RhIn2 (I4/mcm, No. 140) by DFT-PBEsol -> stiffness matrix element C33 155.6 GPa, stiffness matrix element C44 48.42 GPa, maximum phonon frequency at Γ (simulation cell) 229.7 cm⁻¹, ν_VRH 0.303, speed of sound (longitudinal, polycrystalline) 3.984 km/s, v_t (polycrystal) 2.118 km/s
calcite CaCO3 (R-3c), at 2.5 GPa by DFT-PBEsol -> stiffness matrix element C33 93.83 GPa, stiffness matrix element C44 37.65 GPa, ν_VRH 0.340, speed of sound (longitudinal, polycrystalline) 6.995 km/s, v_t (polycrystal) 3.448 km/s, Debye temperature from elastic wave velocities 505.7 K; vs experiment: CaCO3 (R-3c) at ambient pressure: Debye temperature = 495 K (298 K, from elastic constants, sound velocities); CaCO3 (calcite, R-3c) at ambient pressure: C33 = 84.3 GPa (single crystal), C44 = 32.69 GPa (single crystal, 300 K), Poisson's ratio = 0.32 (isotropic polycrystal average), longitudinal speed of sound = 6.53 km/s, transverse speed of sound = 3.44 km/s (isotropic average)